Formula	System	Functional	Remark	E$_{vac}$(P+ face) − E$_{vac}$(P− face) [eV]
substrate-free Hf$_{0.5}$Zr$_{0.5}$O$_2$ film with a thickness of 6 cation layers, cut parallel to the (001) plane of the polar Pca21 crystal	polar axis c, Hf and Zr in alternate planes, with 1 × (O replaced by N on the positive face and H⁺ added on the negative face) per 26 Å² cell	HSE06 on r²SCAN+rVV10 geometries	not checked against measurements; sensitive to the arrangement of H	1.65
a free-standing (0001) film of 6 cation layers cut from wurtzite (P63mc) ZnO	2×2 cell, with 2 × (Cl⁻ added on the positive face and H⁺ added on the negative face) per 36 Å² cell	r²SCAN+rVV10	not checked against measurements; sensitive to the arrangement of H	2.43
substrate-free HfO$_2$ film with a thickness of 5 cation layers, cut parallel to the (111) plane of the polar Pca21 crystal	c as the polar axis, uptake of 3 H$_2$O per surface plus transfer of 1 H⁺ from the positive to the negative surface, cell area 45 Å²	r²SCAN on r²SCAN+rVV10 geometries	not checked against measurements; sensitive to the arrangement of H	0.97
unsupported w-AlN(0001) film (P6_3mc, 4 cation layers)	(2×2) cell, F⁻(ads) on the + face, H⁺(ads) on the − face, 3 of each per 33 Å²	r²SCAN+rVV10	not checked against measurements; sensitive to the arrangement of H	4.86
substrate-free ZrO$_2$ film with a thickness of 5 cation layers, cut parallel to the (111) plane of the polar Pca21 crystal	polar axis along c, under +3% biaxial strain, 1 OH⁻ adsorbed on the positive surface and 1 H⁺ on the negative surface per 49 Å² cell	PBEsol on r²SCAN+rVV10 geometries	not checked against measurements; sensitive to the arrangement of H	0.72
a free-standing (0001) film of 6 cation layers cut from wurtzite (P63mc) GaN	2×2 cell, with 3 × (F⁻ added on the positive face and H⁺ added on the negative face) per 35 Å² cell	LDA on r²SCAN+rVV10 geometries	not checked against measurements; sensitive to the arrangement of H	3.45